cubic Y₂O₃, Co incorporated on the Y sublattice (Co_Y), charge +2, spin 3, on the Y site with 6 O at a mean 2.28 Å, about C1 symmetry, nucleus: Y with 6 O at 2.20 to 2.45 Å, 3.81 Å from the atom with the most spin by r²SCAN on HSE06 geometries (remark: a lower, rearranged state exists) => integrated spin magnetization in the atom's Voronoi volume -0.008 electrons
4H-SiC, complex formed by Mg incorporated on the Si sublattice and vanadium incorporated on the Si sublattice, 4H polytype, charge 0, spin 1/2, on the hexagonal site of Si and the quasi-cubic site of Si, about C1 symmetry, nucleus: Si with 4 C at 1.86 to 1.89 Å, 1.86 Å from the atom with the most spin by PBEsol on HSE06 geometries => integrated spin magnetization in the atom's Voronoi volume 0.007 electrons
zircon-type HfSiO₄, P–Ti defect pair (P_Si–Ti_Hf), charge -1, spin 1, about Cs symmetry, nucleus: P with 4 O at 1.51 to 1.56 Å, part of the defect, 3.17 Å from the atom with the most spin by DD-PBE0 on HSE06 geometries => integrated spin magnetization in the atom's Voronoi volume 0.003 electrons
cubic C in Fd3̄m, Au substitutional (Au_C), charge -2, spin 1/2, about Cs symmetry, nucleus: Au with 7 C at 1.91 to 2.53 Å, part of the defect, 1.92 Å from the atom with the most spin by HSE => integrated spin magnetization in the atom's Voronoi volume 0.261 electrons, integrated s spin density inside the atomic PAW sphere -0.002 electrons, atomic p spin population ρ_p (PAW sphere) 0.130 electrons, integrated d spin density inside the atomic PAW sphere 0.165 electrons
monoclinic HfO₂ in P2₁/c, Y–Li defect pair (Y_Hf–Liᵢ), charge -1, spin 1/2, about C1 symmetry, nucleus: Hf with 7 O at 2.05 to 2.26 Å, 5.62 Å from the atom with the most spin by HSE (remark: this charge is never the stable one) => integrated spin magnetization in the atom's Voronoi volume 0.010 electrons, integrated s spin density inside the atomic PAW sphere 0.001 electrons, integrated d spin density inside the atomic PAW sphere 0.010 electrons
zincblende Si₀.₅Ge₀.₅, Zn incorporated on the Si sublattice (Zn_Si), an ordered alloy, charge -1, spin 1/2, about Cs symmetry, nucleus: Si with 4 Ge at 2.40 to 2.41 Å, 6.08 Å from the atom with the most spin by HSE (remark: probably depends on the cell's size) => integrated spin magnetization in the atom's Voronoi volume 0.024 electrons, integrated s spin density inside the atomic PAW sphere 0.001 electrons, atomic p spin population ρ_p (PAW sphere) 0.011 electrons, integrated d spin density inside the atomic PAW sphere 0.001 electrons
ordered Hf₀.₅Zr₀.₅O₂ in Pc, C–W defect pair (C_O–W_Hf), polar orthorhombic phase, Hf and Zr in alternate (001) planes, charge +1, spin 1/2, on the O site with 2 Hf and 1 Zr at a mean 2.11 Å, about C1 symmetry, nucleus: Hf with 6 O at 2.03 to 2.23 Å and 1 C at 2.36 Å, 2.36 Å from the atom with the most spin by HSE (remark: this charge is never the stable one) => integrated spin magnetization in the atom's Voronoi volume -0.004 electrons, integrated d spin density inside the atomic PAW sphere -0.004 electrons
Si-I, Pt–Sn defect pair (Pt_Si–Sn_Si), charge -1, spin 1/2, about C1 symmetry, nucleus: Si with 4 Si at 2.36 to 2.37 Å, 3.83 Å from the atom with the most spin, mean of 2 alike by r²SCAN on HSE06 geometries (remark: sensitive to the k-mesh) => integrated spin magnetization in the atom's Voronoi volume 0.034 electrons
beta-Si₃N₄, Ge–Mg defect pair (Ge_Si–Mg_Si), charge -1, spin 1/2, about Cs symmetry, nucleus: Si with 4 N at 1.72 to 1.74 Å, 3.41 Å from the atom with the most spin, mean of 2 alike by HSE => integrated spin magnetization in the atom's Voronoi volume 0.000 electrons, atomic p spin population ρ_p (PAW sphere) -0.001 electrons, integrated d spin density inside the atomic PAW sphere 0.001 electrons
monoclinic ZrO₂ in P2₁/c, C–Sr defect pair (C_O–Sr_Zr), charge +1, spin 1/2, on the O site with 3 Zr at a mean 2.09 Å, about C1 symmetry, nucleus: C with 2 O at 1.35 to 1.44 Å, 3 Zr at 2.43 to 2.77 Å and 1 Sr at 2.54 Å, part of the defect and with the most spin by r²SCAN on HSE06 geometries (remark: this charge is never the stable one) => integrated spin magnetization in the atom's Voronoi volume 0.555 electrons
wurtzite GaN in P6₃mc, In–vacancy defect pair (In_Ga–Va_Ga), charge -1, spin 1, about Cs symmetry, nucleus: Ga with 4 N at 1.92 to 1.95 Å, 1.93 Å from the atom with the most spin, mean of 2 alike by r²SCAN on HSE06 geometries => integrated spin magnetization in the atom's Voronoi volume -0.004 electrons
α-quartz SiO2 in P3221, Sn on Si's site next to interstitial Na, charge 0, spin 1/2, about C1 symmetry, nucleus: Si with 4 O at 1.60 to 1.63 Å, 3.11 Å from the atom with the most spin by HSE => integrated spin magnetization in the atom's Voronoi volume 0.000 electrons, integrated s spin density inside the atomic PAW sphere -0.001 electrons, atomic p spin population ρ_p (PAW sphere) -0.001 electrons, integrated d spin density inside the atomic PAW sphere 0.001 electrons